{"formula": "TlCoCl3", "sg": "P63/mmc", "case": "spins 90° spiral", "xc": "hybrid DFT (HSE06)", "total magnetic moment per atom [μB per atom]": 0.00}
{"formula": "Zr8Cu2AsP", "sg": "P4/m", "xc": "DFT (r2SCAN)", "density of states within about 0.4 eV of the Fermi energy [states/eV per atom]": 0.831}
{"formula": "CaPb2Hf3O9", "sg": "Cmmm", "xc": "evGW@r2SCAN", "calculated min. direct gap [eV]": 4.222}
{"formula": "Zr2TiNi2Si3", "sg": "Cmc21", "xc": "r2SCAN+rVV10", "V/N [Å3/atom]": 14.8}
{"formula": "SbPOCl8", "sg": "Pnma", "case": "at 1.5 GPa", "xc": "r2SCAN+rVV10", "calculated band gap Eg [eV]": 2.34}
{"formula": "Hg3Zn5S7Se", "sg": "P3m1", "xc": "DFT-PBEsol", "hole conductivity effective mass (directional harmonic mean) [m0]": 0.273}
{"formula": "Lu2TeS", "sg": "R-3m", "xc": "PET-OMat-S (machine-learned potential)", "V/N [Å3/atom]": 23.4}
{"formula": "Ti4C3O", "sg": "R-3m", "xc": "r2SCAN+D3(BJ)-ATM", "density of states within about 0.2 eV of the Fermi energy [states/eV per atom]": 0.382}
{"formula": "W4BC", "sg": "P2/c", "case": "+1.5% biaxial strain in the (100) plane", "xc": "DFT-PBEsol", "density of states within about 0.4 eV of the Fermi energy [states/eV per atom]": 0.437, "energy difference ΔE with respect to the unstrained lattice [meV/atom]": 8.710, "mean in-plane stress (negative in compression) [GPa]": 7.421}
{"formula": "Pt5CuP", "sg": "P4/mmm", "case": "+1.5% biaxial strain in the (001) plane", "xc": "hybrid DFT (HSE06)", "calculated band gap Eg [eV]": 0.00}
{"formula": "BeGePSb", "sg": "Cc", "xc": "DFT-PBEsol", "bulk elastic modulus [GPa]": 72}
{"formula": "Nb7Pt", "sg": "R-3m", "xc": "DFT-PBEsol", "V/N [Å3/atom]": 17.1}
{"formula": "MnAu5Ag2", "sg": "I4/mmm", "xc": "SevenNet-0 (machine-learned potential)", "GH [GPa]": 5.19, "VRH Young's modulus [GPa]": 15.31, "elastic stiffness constant C11 [GPa]": 115.5, "elastic stiffness constant C12 [GPa]": 97.86, "elastic stiffness constant C13 [GPa]": 105.6, "elastic stiffness constant C33 [GPa]": 131.2}
{"formula": "InGa3As2Sb2", "sg": "Pmm2", "xc": "PBE0-1/3", "calculated band gap Eg [eV]": 1.27}
{"formula": "FePtPd3Ir3", "sg": "Pmm2", "xc": "GAM", "density of states within about 0.2 eV of the Fermi energy [states/eV per atom]": 1.157, "spin polarization near EF [%]": -1.06, "maximum atom-resolved spin moment [Bohr magnetons]": 3.280}
{"formula": "TiMo2S2Se4", "sg": "P3m1", "xc": "MS-B86bl", "remark": "doubtful: it includes the strain energy of another functional's geometry", "E_form [eV per atom]": -0.77}